Within PBEsol, wurtzite GaN with compensating vacancies on 2.08% of the cation sites and compensating vacancies on 2.08% of the N sites (stress-free, Ga47N47 cell) (remark: not checked against measurements; the gap is narrow, which makes responses unsure) is found to have a √(C33^D/ρ) of 7.65 km/s.
the gas-phase dissociative ionization e⁻ + SiH3(vinyl) → SiH3⁺ + C2H3 + 2 e⁻ was studied in B2GP-PLYP-D3(BJ)//ωB97X-D3(BJ) (remark: not checked against measurements), where its Eth (thermochemical, 0 K) equals 12.08 eV.